Crystal	Case	Functional	Remark	Result
thermal atomic layer deposition of Rh on Rh(111) from Rh(acac)(CO)2 and N2H4, with the metal precursor dosed first	doses: 10 Pa for 2 s then 100 Pa for 10 s, with 5 s purges, acac: acetylacetonate	a mean-field microkinetic model on r²SCAN+rVV10//rev-vdW-DF2 (worse than guessing on published processes)	this model missed its lab check; the model has no sink for the precursor's carbon, so any that stays limits growth; the slab's lower magnetic state isn't used; no growth of Rh, with solid C favoured; that may be false, as this functional puts deposition too far uphill	net per-cycle Rh growth at 100 °C 0.00 atoms/nm²; net per-cycle Rh growth at 200 °C 0.00 atoms/nm²
thermally driven atomic layer deposition of RhSi on RhSi(011) (MnP prototype, b < a < c, Si termination) with the Rh(CH2CHCH2)(CO)2 half-cycle followed by the SiH2Cl2 half-cycle	doses: 10 Pa for 2 s then 100 Pa for 10 s, with 5 s purges	a mean-field microkinetic model on r²SCAN+rVV10//rev-vdW-DF2 (worse than guessing on published processes)	this model missed its lab check; growth from the precursor alone may be false; the model has no sink for the precursor's carbon, so any that stays limits growth; some by-products' volatility is assumed; no growth of RhSi, with solid C favoured; that may be false, as this functional puts deposition too far uphill; not yet steady	net per-cycle Rh growth at 200 °C 0.030 atoms/nm²; net per-cycle Si growth at 200 °C 0.039 atoms/nm²